Calculated properties

neutral Si–O bond hydrolysis in Si(OSiH3)(OH)2–OSiH3 (SiO2 cluster model) in water, associative pathway in pure water, 4 extra explicit H2O by ωB97M-V/C-PCM//B3LYP-D4 (remark: this method missed its lab check) => ΔG‡(25 °C, largest rise from reactants or any earlier minimum) 92.1 kJ mol⁻¹, log10(k_Eyring/s⁻¹) per bond at 25 °C in pure water -3.3
single Sb adatom at a square-microfacet (A-type) step on the Hf(0001) surface by transition-state theory on PBEsol (remark: the same calculation in r2SCAN+rVV10 missed its lab check on barriers) => hopping rate per path along the step edge, at its foot, at 25 °C 7.3e+06 s⁻¹, hopping rate per path along the step edge, at its foot, at 100 °C 8.7e+07 s⁻¹, hopping rate per path along the step edge, at its foot, at 250 °C 1.5e+09 s⁻¹, hopping rate per path along the step edge, at its foot, at 400 °C 7.2e+09 s⁻¹
added sulfur atom in amorphous Ti37Al27C36, in one cell, at the highest saddle of the easiest endless path, with nearby atoms Al 2.39, Al 2.41, Ti 2.45, Ti 2.45, Ti 2.55, Al 2.74 Å away, without zero-point energy by r2SCAN meta-GGA (remark: not checked against measurements; for H in metallic glasses such barriers are mostly above the measured ones; a learned potential made the glass) => activation energy Qp for permeation from gaseous triplet S2 on a per-atom basis 0.06 eV
AlN, (Ti_{Al} + Hf_{Al}) complex, charge 0, spin 1, about C1 symmetry, nucleus: Al with 4 N at 1.87 to 1.90 Å, 5.32 Å from the atom with the most spin by HSE06 hybrid DFT (remark: the isotropic part lacks core polarization) => ²⁷Al principal hyperfine constant Aii (smallest in magnitude) 8.04 MHz, intermediate-magnitude principal component of A(²⁷Al) 8.15 MHz, largest-magnitude principal value of the ²⁷Al hyperfine tensor 9.80 MHz
hydroxylated α-cristobalite SiO2(101) (single silanols, 4.9 OH/nm²), C atom (bonded to 2 H, O and C; one of 3 alike) of intact adsorbed Al(OEt)3, areal coverage of 0.61 per square nanometer by r2SCAN ΔSCF on r2SCAN+rVV10 geometries (remark: not checked against measurements) => core-level C 1s binding-energy shift (relative to C bonded to 2 H, O and C in gaseous Al(OEt)3) -0.33 eV, initial-state part of the C 1s shift (relative to C bonded to 2 H, O and C in gaseous Al(OEt)3) 0.19 eV, final-state (screening) part of the C 1s shift (relative to C bonded to 2 H, O and C in gaseous Al(OEt)3) -0.52 eV
H interstitial near the Al2SiO5/GaN(0001) interface, N-face (000-1) GaN against a-Al2SiO5, interface 2, 3.3 Å into the amorphous side, neighbours 1 O (charge +1) or 2 Al (charge -1) by HSE06 hybrid DFT (remark: one site in one model; includes a wider rearrangement of the stack; not converged with the cell's size; this method missed its lab check; includes rebonding) => mass-weighted distortion ΔQ (+1/-1) 18.2 amu^½ Å
Si0.5Ge0.5(100)(2×1) with two F per dimer (one on each atom), etch step (*Ge)(*Si)GeF2 + HF(g) → (*Si)GeF3 + *GeH (HF breaking the Ge-Ge back bond; once the site has reacted with 1 F2), the Ge atom with initial neighbours F 1.72 Å, F 1.78 Å, Si 2.40 Å, Ge 2.43 Å, cleaving its 2.43 Å bond, 1.22 nm² slab cell by transition-state theory on r2SCAN+rVV10 (remark: this method missed its lab check on barriers; one random arrangement of the alloy) => log base 10 of the number of barrier crossings per second per open site from the gas at 25 °C and 1 Torr -19.4, log base 10 of the number of barrier crossings per second per open site from the gas at 250 °C and 1 Torr -9.9, log base 10 of the number of barrier crossings per second per open site from the gas at 600 °C and 1 Torr -4.8, base-10 logarithm of the first-order rate constant in s⁻¹ for reaction of the adsorbed reactant at 25 °C -18.4, base-10 logarithm of the first-order rate constant in s⁻¹ for reaction of the adsorbed reactant at 250 °C -5.2, base-10 logarithm of the first-order rate constant in s⁻¹ for reaction of the adsorbed reactant at 600 °C 1.9
amorphous In-Ga-Zn oxide (In:Ga:Zn = 3:1:1), O atom (bonded to 4 In; 3.51 Å from the defect) at an O vacancy holding one H (charge -1; as H on metal; the missing O was bonded to 4 In; nearest metals In at 2.2 Å, In at 2.3 Å, In at 2.5 Å, In at 2.6 Å and Ga at 3.5 Å) by HSE06 on r2SCAN geometries (remark: such values missed their lab check; a learned potential made the glass; it may ionize in a larger cell; metals trap two of the electrons, and in HSE06 such forms are almost never as stable as charge +1) => ¹⁷O QCC (C_Q) 2.15 MHz
otherwise clean Ge(001)-2x1 strained in plane by −3.0%, reaction SiH2Cl* → SiH2* + Cl* (decomposition of an adsorbed fragment; the group's Cl moves to a surface Ge atom that is three or more bonds from its site, and its Si atom bonds to a surface Ge atom that is two bonds from its site) at the two atoms of one dimer (Ge-SiH2Cl and Ge-Cl), 2.41 nm² surface cell by r2SCAN+rVV10 (remark: other bonds change too; the reference surface relaxed to a lower form) => transition-state interatomic distance of the Cl–Ge bond made in the reaction 2.46 Å, transition-state interatomic distance of the Si–Ge bond made in the reaction 2.87 Å, R(Si-Cl) in the transition-state geometry, bond broken 2.46 Å, lower limit of the transition-state imaginary frequency 164 cm-1
HfZrO4 [Pc], (H_{i} + W_{Hf}) complex, overall spin moment 1 μB when the defect charge is -2, 0 μB when it is -3, metastable arrangement when it is -3 by DD-r2SCAN (remark: such values missed their lab check) => Franck–Condon shift dFC in charge state -2, from the geometry of charge state -3 0.81 eV, Huang–Rhys factor in charge state -2, starting from the geometry of charge state -3 23, effective vibrational quantum ħΩ at charge -2 along the generalized coordinate Q between charge states -2 and -3 28 meV, Franck–Condon shift dFC in charge state -3, from the geometry of charge state -2 0.73 eV, Huang–Rhys factor in charge state -3, starting from the geometry of charge state -2 20, effective vibrational quantum ħΩ at charge -3 along the generalized coordinate Q between charge states -2 and -3 26 meV
monoclinic HfO2 [P21/c], C on O's site next to Sc on Hf's site, in its lowest form at each charge by DD-r2SCAN (remark: the spin is unsure; the supercell may bias an open shell's anisotropy; not checked against measurements) => strain derivative of the defect formation energy, dE_f/dε, for biaxial tension in the (001) plane, q = +1, EF at the VBM 18 meV/%, formation energy strain slope, uniaxial tension ∥ [100], q = +1, EF − E_VBM = 0 -18 meV/%
bare tetragonal SrTiO3(001), TiO2-ended, ordered monolayer of the sulfonic acid C18H38O3S (R-SO3H → RSO3* + H*, R = octadecyl, H* on a surface anion), 4.95 molecules per square nanometre, with 3 in the computational cell by optB88-vdW on rev-vdW-DF2 geometries (remark: not checked against measurements) => grafting energy per molecule from the vapour onto the ungrafted surface (favourable when negative) -4.31 eV